## alpha-AlLiO2, Pb-for-Al substitution, under +1% of biaxial strain in the (0001) plane ({111} on the underlying cubic axes), 1 in 13
HSE06@PBE results
calculated gap between filled and empty levels: 1.232 eV
net spin moment of the cell: 1 μB
largest spin moment on one atom: 0.255 μB

## (100) As2Ga3P surface (Imm2, no. 44), 3.9 Å film
GGA-PBEsol results
mean distance to the nearest neighbour: 2.336 Å
distance between the film's outermost nuclei: 2.575 Å
shortest distance between two atoms: 2.287 Å

## α-MoSi2 (I4/mmm), (001) surface, 3.9 Å film
GGA-PBE results
density of states within about 0.2 eV of the Fermi level: 1.254 states/eV per atom

## As3Mg6Sb (Cm, no. 8)
PET-MAD-S 1.6 (machine-learned potential) results
shear modulus (Hill average): 23.21 GPa
Young's modulus (Hill average): 59.96 GPa
highest zone-centre vibration of the computed cell: 347.8 cm⁻¹
energy of mixing from Mg3Sb2 and Mg3As2 in the P-3m1 structure: 15.23 meV/atom
Poisson's ratio (Hill average): 0.292
longitudinal speed of sound in a polycrystal: 4.672 km/s

## Al2CuIr (P63mc, no. 186)
GGA-PBEsol results
density of states within about 0.2 eV of the Fermi level: 0.405 states/eV per atom

## HfTiO4 (Pmmm)
GGA-PBE results
volume: 11.9 Å³/atom

## (010) CdHg2Te5Zn2 surface (Cm, no. 8), 6.6 Å film
HSE06@PBE results
ionization potential: 5.45 eV

## GeN4Si2 (Pm, no. 6), neutral N vacancy defect (site 4 of 8), 28-atom cell
revPBE+D3(BJ) results
calculated widest gap near the Fermi level: 0.858 eV
calculated gap between filled and empty levels: 0.000 eV

## CdSSeZn (Pmm2, no. 25)
GGA-PBE results
lattice constant a: 4.072 Å
lattice constant b: 4.120 Å
lattice constant c: 5.881 Å

## (100) Al4Ba surface (I4/mmm, no. 139), 6.9 Å film
r²SCAN results
work function: 3.65 eV

## LaO6RuSr2 (R-3, no. 148)
HSE06@PBE results
magnetic moment: 0.30 μB/atom

## C2O6Ti (C222, no. 21)
SevenNet-l3i5 (machine-learned potential) results
formation energy: -1.52 eV/atom